Crystal & Space group & Case & Theory & Remark & Result \\
\hline
Pd15P2 & R-3 & r2SCAN structure & LAK + Boltzmann transport with a constant mean free path & the same calculation in r2SCAN missed its lab check; the mean Hall coefficient's sign depends on the scattering that is assumed & ordinary low-field Hall coefficient R$_H$ for B ∥ a at 295 K (negative for electrons) 0.766 ×10⁻¹⁰ m³/C; low-field ordinary Hall coeff. (295 K, B ∥ c, n-type negative) -0.696 ×10⁻¹⁰ m³/C; direction-averaged ordinary low-field Hall coefficient R$_H$ at 295 K (negative for electrons) 0.279 ×10⁻¹⁰ m³/C \\
ZrVP & Pnma, no. 62 & r2SCAN cell and atomic positions, with c > a > b & r2SCAN + Boltzmann transport with a constant relaxation time & this method missed its lab check on Hall coefficients for a constant mean free path; the mean Hall coefficient's sign depends on the scattering that is assumed & ordinary low-field Hall coefficient R$_H$ for B ∥ a at 295 K (negative for electrons) 2.47 ×10⁻¹⁰ m³/C; ordinary low-field Hall coefficient R$_H$ for B ∥ b at 295 K (negative for electrons) -1.96 ×10⁻¹⁰ m³/C; low-field ordinary Hall coeff. (295 K, B ∥ c, n-type negative) -5.40 ×10⁻¹⁰ m³/C; direction-averaged ordinary low-field Hall coefficient R$_H$ at 295 K (negative for electrons) -1.63 ×10⁻¹⁰ m³/C \\
fluorite-type PtSn$_2$ & - & relaxed using the r2SCAN functional & r2SCAN+SOC + Boltzmann transport with a constant mean free path & the same calculation in r2SCAN missed its lab check; the mean Hall coefficient's sign depends on the scattering that is assumed & ordinary R$_H$ at 295 K (low-field limit, negative if electron-like) -0.095 ×10⁻¹⁰ m³/C \\
orthorhombic tungsten(IV) telluride & - & structure optimized with r2SCAN, axes chosen so that c > b > a & r2SCAN + Boltzmann transport with a constant mean free path & this method missed its lab check; without dispersion, so weakly bound layers or chains may lie too far apart; its Fermi surface is small, so slight doping could change this greatly; the bands' parts of the mean Hall coefficient nearly cancel, so unequal scattering could change even its sign; so anisotropic that a polycrystal's value can lie far from the mean & ordinary low-field Hall coefficient R$_H$ for B ∥ a at 295 K (negative for electrons) -5.20 ×10⁻¹⁰ m³/C; ordinary low-field Hall coefficient R$_H$ for B ∥ b at 295 K (negative for electrons) -86.7 ×10⁻¹⁰ m³/C; low-field ordinary Hall coeff. (295 K, B ∥ c, n-type negative) -56.3 ×10⁻¹⁰ m³/C; direction-averaged ordinary low-field Hall coefficient R$_H$ at 295 K (negative for electrons) -49.4 ×10⁻¹⁰ m³/C \\
CdI2-type titanium(IV) telluride & - & - & PBEsol + Boltzmann transport with electron-phonon scattering & the same calculation in r2SCAN missed its lab check on Hall coefficients for a constant mean free path; without dispersion, so weakly bound layers or chains may lie too far apart; the lattice has imaginary phonons at 295 K in one or more functionals; so anisotropic that a polycrystal's value can lie far from the mean; the functionals disagree on the Hall coefficient's sign & ordinary low-field Hall coefficient R$_H$ for B ∥ a at 295 K (negative for electrons) 4.30 ×10⁻¹⁰ m³/C; low-field ordinary Hall coeff. (295 K, B ∥ c, n-type negative) 2.57 ×10⁻¹⁰ m³/C; direction-averaged ordinary low-field Hall coefficient R$_H$ at 295 K (negative for electrons) 3.72 ×10⁻¹⁰ m³/C; phonon-limited Hall mobility at 295 K from direction-averaged transport coefficients 8.9 cm²/Vs \\
Ca2Rh5B4 & Fmmm & r2SCAN structure, axes a < b < c & r2SCAN+SOC + Boltzmann transport with a constant mean free path & the same calculation in r2SCAN missed its lab check & ordinary low-field Hall coefficient R$_H$ for B ∥ a at 295 K (negative for electrons) 1.58 ×10⁻¹⁰ m³/C; ordinary low-field Hall coefficient R$_H$ for B ∥ b at 295 K (negative for electrons) 6.42 ×10⁻¹⁰ m³/C; low-field ordinary Hall coeff. (295 K, B ∥ c, n-type negative) 5.70 ×10⁻¹⁰ m³/C; direction-averaged ordinary low-field Hall coefficient R$_H$ at 295 K (negative for electrons) 4.57 ×10⁻¹⁰ m³/C \\
L21 Ni$_2$TaAl & - & - & RPBE + Boltzmann transport with electron-phonon scattering & the same calculation in r2SCAN missed its lab check on Hall coefficients for a constant mean free path; the lattice has imaginary phonons at 295 K in one or more functionals & ordinary R$_H$ at 295 K (low-field limit, negative if electron-like) 2.65 ×10⁻¹⁰ m³/C; phonon-limited Hall mobility μ$_H$ at 295 K 4.3 cm²/Vs \\
B13C2 & R-3m & r2SCAN structure & r2SCAN + Boltzmann transport with a constant relaxation time & this method missed its lab check on Hall coefficients for a constant mean free path & ordinary low-field Hall coefficient R$_H$ for B ∥ a at 295 K (negative for electrons) 0.689 ×10⁻¹⁰ m³/C; low-field ordinary Hall coeff. (295 K, B ∥ c, n-type negative) 0.073 ×10⁻¹⁰ m³/C; direction-averaged ordinary low-field Hall coefficient R$_H$ at 295 K (negative for electrons) 0.484 ×10⁻¹⁰ m³/C \\
CsCl-type LuIr & - & relaxed using the r2SCAN functional & r2SCAN+SOC + Boltzmann transport with a constant relaxation time & the same calculation in r2SCAN missed its lab check on Hall coefficients for a constant mean free path; the mean Hall coefficient's sign depends on the scattering that is assumed & ordinary R$_H$ at 295 K (low-field limit, negative if electron-like) 0.922 ×10⁻¹⁰ m³/C \\
Nb$_3$Al$_2$C & P4$_1$32, no. 213 & relaxed using the r2SCAN functional & r2SCAN + Boltzmann transport with a constant mean free path & this method missed its lab check & ordinary R$_H$ at 295 K (low-field limit, negative if electron-like) -13.0 ×10⁻¹⁰ m³/C \\
Rb$_2$Au$_3$ & Immm, no. 71 & structure optimized with r2SCAN, axes chosen so that c > b > a & LAK + Boltzmann transport with a constant relaxation time & the same calculation in r2SCAN missed its lab check on Hall coefficients for a constant mean free path; so anisotropic that a polycrystal's value can lie far from the mean & ordinary low-field Hall coefficient R$_H$ for B ∥ a at 295 K (negative for electrons) -4.52 ×10⁻¹⁰ m³/C; ordinary low-field Hall coefficient R$_H$ for B ∥ b at 295 K (negative for electrons) -5.07 ×10⁻¹⁰ m³/C; low-field ordinary Hall coeff. (295 K, B ∥ c, n-type negative) 0.098 ×10⁻¹⁰ m³/C; direction-averaged ordinary low-field Hall coefficient R$_H$ at 295 K (negative for electrons) -3.16 ×10⁻¹⁰ m³/C \\
LuPdIn & P-62m & r2SCAN structure & HSE06 + Boltzmann transport with a constant mean free path & the same calculation in r2SCAN missed its lab check; the mean Hall coefficient's sign depends on the scattering that is assumed; so anisotropic that a polycrystal's value can lie far from the mean & ordinary low-field Hall coefficient R$_H$ for B ∥ a at 295 K (negative for electrons) 0.432 ×10⁻¹⁰ m³/C; low-field ordinary Hall coeff. (295 K, B ∥ c, n-type negative) -2.25 ×10⁻¹⁰ m³/C; direction-averaged ordinary low-field Hall coefficient R$_H$ at 295 K (negative for electrons) -0.463 ×10⁻¹⁰ m³/C \\
Li$_8$Pb$_3$ & R$\bar{3}$m, no. 166 & relaxed using the r2SCAN functional & r2SCAN + Boltzmann transport with a constant mean free path & this method missed its lab check; the bands' parts of the mean Hall coefficient nearly cancel, so unequal scattering could change even its sign; so anisotropic that a polycrystal's value can lie far from the mean & ordinary low-field Hall coefficient R$_H$ for B ∥ a at 295 K (negative for electrons) 0.016 ×10⁻¹⁰ m³/C; low-field ordinary Hall coeff. (295 K, B ∥ c, n-type negative) 3.74 ×10⁻¹⁰ m³/C; direction-averaged ordinary low-field Hall coefficient R$_H$ at 295 K (negative for electrons) 1.26 ×10⁻¹⁰ m³/C \\
antifluorite diiridium phosphide & - & relaxed using the r2SCAN functional & PBEsol + Boltzmann transport with a constant mean free path & the same calculation in r2SCAN missed its lab check; the lattice has imaginary phonons at 295 K in one or more functionals & ordinary R$_H$ at 295 K (low-field limit, negative if electron-like) 2.28 ×10⁻¹⁰ m³/C \\
SrIn$_3$ & P6$_3$/mmc, no. 194 & relaxed using the r2SCAN functional & r2SCAN + Boltzmann transport with a constant relaxation time & this method missed its lab check on Hall coefficients for a constant mean free path & ordinary low-field Hall coefficient R$_H$ for B ∥ a at 295 K (negative for electrons) 0.453 ×10⁻¹⁰ m³/C; low-field ordinary Hall coeff. (295 K, B ∥ c, n-type negative) 6.17 ×10⁻¹⁰ m³/C; direction-averaged ordinary low-field Hall coefficient R$_H$ at 295 K (negative for electrons) 2.36 ×10⁻¹⁰ m³/C \\
La2PBr2 & P-3m1 & r2SCAN structure & r2SCAN+SOC + Boltzmann transport with a constant mean free path & the same calculation in r2SCAN missed its lab check; without dispersion, so weakly bound layers or chains may lie too far apart; so anisotropic that a polycrystal's value can lie far from the mean; numerically unsure, as it hardly conducts in one direction & ordinary low-field Hall coefficient R$_H$ for B ∥ a at 295 K (negative for electrons) -4.61 ×10⁻¹⁰ m³/C; low-field ordinary Hall coeff. (295 K, B ∥ c, n-type negative) -9.09 ×10⁻¹⁰ m³/C; direction-averaged ordinary low-field Hall coefficient R$_H$ at 295 K (negative for electrons) -6.10 ×10⁻¹⁰ m³/C \\
Lu$_3$Ge$_4$ & Cmcm, no. 63 & structure optimized with r2SCAN, axes chosen so that c > b > a & LAK + Boltzmann transport with a constant mean free path & the same calculation in r2SCAN missed its lab check & ordinary low-field Hall coefficient R$_H$ for B ∥ a at 295 K (negative for electrons) 1.88 ×10⁻¹⁰ m³/C; ordinary low-field Hall coefficient R$_H$ for B ∥ b at 295 K (negative for electrons) 10.1 ×10⁻¹⁰ m³/C; low-field ordinary Hall coeff. (295 K, B ∥ c, n-type negative) 5.87 ×10⁻¹⁰ m³/C; direction-averaged ordinary low-field Hall coefficient R$_H$ at 295 K (negative for electrons) 5.96 ×10⁻¹⁰ m³/C \\
Cu3Au-type TiPt$_3$ & - & relaxed using the r2SCAN functional & r2SCAN+SOC + Boltzmann transport with a constant mean free path & the same calculation in r2SCAN missed its lab check; the mean Hall coefficient's sign depends on the scattering that is assumed; may not be converged & ordinary R$_H$ at 295 K (low-field limit, negative if electron-like) -8.60 ×10⁻¹⁰ m³/C \\
PtSn$_4$ & Ccce, no. 68 & crystal structure from r2SCAN, cell edges c, a, b in order of increasing length & PBEsol + Boltzmann transport with a constant mean free path & the same calculation in r2SCAN missed its lab check; a component's sign depends on the scattering that is assumed & ordinary low-field Hall coefficient R$_H$ for B ∥ a at 295 K (negative for electrons) -3.88 ×10⁻¹⁰ m³/C; ordinary low-field Hall coefficient R$_H$ for B ∥ b at 295 K (negative for electrons) 4.83 ×10⁻¹⁰ m³/C; low-field ordinary Hall coeff. (295 K, B ∥ c, n-type negative) 2.50 ×10⁻¹⁰ m³/C; direction-averaged ordinary low-field Hall coefficient R$_H$ at 295 K (negative for electrons) 1.15 ×10⁻¹⁰ m³/C \\
Zr$_2$Ir & I4/mcm, no. 140 & relaxed using the r2SCAN functional & r2SCAN+SOC + Boltzmann transport with a constant mean free path & the same calculation in r2SCAN missed its lab check; the lattice has imaginary phonons at 295 K in one or more functionals; the mean Hall coefficient's sign depends on the scattering that is assumed & ordinary low-field Hall coefficient R$_H$ for B ∥ a at 295 K (negative for electrons) -0.883 ×10⁻¹⁰ m³/C; low-field ordinary Hall coeff. (295 K, B ∥ c, n-type negative) -2.43 ×10⁻¹⁰ m³/C; direction-averaged ordinary low-field Hall coefficient R$_H$ at 295 K (negative for electrons) -1.40 ×10⁻¹⁰ m³/C \\
cubic Laves phase NbBe$_2$ & - & relaxed using the r2SCAN functional & PBEsol + Boltzmann transport with a constant mean free path & the same calculation in r2SCAN missed its lab check & ordinary R$_H$ at 295 K (low-field limit, negative if electron-like) 1.21 ×10⁻¹⁰ m³/C \\
Ti2CS & P63/mmc & r2SCAN structure & LAK + Boltzmann transport with a constant relaxation time & the same calculation in r2SCAN missed its lab check on Hall coefficients for a constant mean free path & ordinary low-field Hall coefficient R$_H$ for B ∥ a at 295 K (negative for electrons) -17.9 ×10⁻¹⁰ m³/C; low-field ordinary Hall coeff. (295 K, B ∥ c, n-type negative) -10.2 ×10⁻¹⁰ m³/C; direction-averaged ordinary low-field Hall coefficient R$_H$ at 295 K (negative for electrons) -15.3 ×10⁻¹⁰ m³/C \\
MgAlSi & Pnma, no. 62 & r2SCAN cell and atomic positions, with c > a > b & r2SCAN + Boltzmann transport with a constant mean free path & this method missed its lab check; a component's sign depends on the scattering that is assumed; so anisotropic that a polycrystal's value can lie far from the mean & ordinary low-field Hall coefficient R$_H$ for B ∥ a at 295 K (negative for electrons) -0.368 ×10⁻¹⁰ m³/C; ordinary low-field Hall coefficient R$_H$ for B ∥ b at 295 K (negative for electrons) -2.09 ×10⁻¹⁰ m³/C; low-field ordinary Hall coeff. (295 K, B ∥ c, n-type negative) -1.69 ×10⁻¹⁰ m³/C; direction-averaged ordinary low-field Hall coefficient R$_H$ at 295 K (negative for electrons) -1.38 ×10⁻¹⁰ m³/C \\
LaNiBN & P4/nmm, no. 129 & relaxed using the r2SCAN functional & PBEsol + Boltzmann transport with a constant mean free path & the same calculation in r2SCAN missed its lab check & ordinary low-field Hall coefficient R$_H$ for B ∥ a at 295 K (negative for electrons) -3.20 ×10⁻¹⁰ m³/C; low-field ordinary Hall coeff. (295 K, B ∥ c, n-type negative) -0.131 ×10⁻¹⁰ m³/C; direction-averaged ordinary low-field Hall coefficient R$_H$ at 295 K (negative for electrons) -2.17 ×10⁻¹⁰ m³/C \\
α-pentatantalum trisilicide & - & relaxed using the r2SCAN functional & r2SCAN+SOC + Boltzmann transport with a constant relaxation time & the same calculation in r2SCAN missed its lab check on Hall coefficients for a constant mean free path & ordinary low-field Hall coefficient R$_H$ for B ∥ a at 295 K (negative for electrons) -5.32 ×10⁻¹⁰ m³/C; low-field ordinary Hall coeff. (295 K, B ∥ c, n-type negative) -7.48 ×10⁻¹⁰ m³/C; direction-averaged ordinary low-field Hall coefficient R$_H$ at 295 K (negative for electrons) -6.04 ×10⁻¹⁰ m³/C \\
LuZnSn2 & P4/nmm & r2SCAN structure & PBEsol + Boltzmann transport with a constant mean free path & the same calculation in r2SCAN missed its lab check & ordinary low-field Hall coefficient R$_H$ for B ∥ a at 295 K (negative for electrons) 2.73 ×10⁻¹⁰ m³/C; low-field ordinary Hall coeff. (295 K, B ∥ c, n-type negative) 1.69 ×10⁻¹⁰ m³/C; direction-averaged ordinary low-field Hall coefficient R$_H$ at 295 K (negative for electrons) 2.38 ×10⁻¹⁰ m³/C \\
ScNi$_2$In & Fm$\bar{3}$m, no. 225 & relaxed using the r2SCAN functional & PBEsol + Boltzmann transport with a constant mean free path & the same calculation in r2SCAN missed its lab check & ordinary R$_H$ at 295 K (low-field limit, negative if electron-like) 0.979 ×10⁻¹⁰ m³/C \\
α-vanadium hemicarbide & - & r2SCAN-relaxed structure, a < c < b & LAK + Boltzmann transport with a constant relaxation time & the same calculation in r2SCAN missed its lab check on Hall coefficients for a constant mean free path & ordinary low-field Hall coefficient R$_H$ for B ∥ a at 295 K (negative for electrons) 7.94 ×10⁻¹⁰ m³/C; ordinary low-field Hall coefficient R$_H$ for B ∥ b at 295 K (negative for electrons) 0.427 ×10⁻¹⁰ m³/C; low-field ordinary Hall coeff. (295 K, B ∥ c, n-type negative) 4.44 ×10⁻¹⁰ m³/C; direction-averaged ordinary low-field Hall coefficient R$_H$ at 295 K (negative for electrons) 4.27 ×10⁻¹⁰ m³/C \\
CaRu2Ge2 & I4/mmm & r2SCAN structure & r2SCAN + Boltzmann transport with a constant relaxation time & this method missed its lab check on Hall coefficients for a constant mean free path; so anisotropic that a polycrystal's value can lie far from the mean & ordinary low-field Hall coefficient R$_H$ for B ∥ a at 295 K (negative for electrons) -9.92 ×10⁻¹⁰ m³/C; low-field ordinary Hall coeff. (295 K, B ∥ c, n-type negative) 2.19 ×10⁻¹⁰ m³/C; direction-averaged ordinary low-field Hall coefficient R$_H$ at 295 K (negative for electrons) -5.88 ×10⁻¹⁰ m³/C \\
half-Heusler NiZnSb & - & relaxed using the r2SCAN functional & PBEsol + Boltzmann transport with a constant relaxation time & the same calculation in r2SCAN missed its lab check on Hall coefficients for a constant mean free path & ordinary R$_H$ at 295 K (low-field limit, negative if electron-like) 1.29 ×10⁻¹⁰ m³/C \\
Lu2Zn17 & R-3m & r2SCAN structure & PBEsol + Boltzmann transport with a constant relaxation time & the same calculation in r2SCAN missed its lab check on Hall coefficients for a constant mean free path; the mean Hall coefficient's sign depends on the scattering that is assumed & ordinary low-field Hall coefficient R$_H$ for B ∥ a at 295 K (negative for electrons) -0.760 ×10⁻¹⁰ m³/C; low-field ordinary Hall coeff. (295 K, B ∥ c, n-type negative) 1.51 ×10⁻¹⁰ m³/C; direction-averaged ordinary low-field Hall coefficient R$_H$ at 295 K (negative for electrons) -0.003 ×10⁻¹⁰ m³/C \\
tantalum triselenide & P2$_1$/m, no. 11 & r2SCAN cell and atomic positions, with c > a > b & HSE06 + Boltzmann transport with a constant mean free path & the same calculation in r2SCAN missed its lab check; without dispersion, so weakly bound layers or chains may lie too far apart; its Fermi surface is small, so slight doping could change this greatly; the mean Hall coefficient's sign depends on the scattering that is assumed; so anisotropic that a polycrystal's value can lie far from the mean & direction-averaged ordinary low-field Hall coefficient R$_H$ at 295 K (negative for electrons) -229 ×10⁻¹⁰ m³/C \\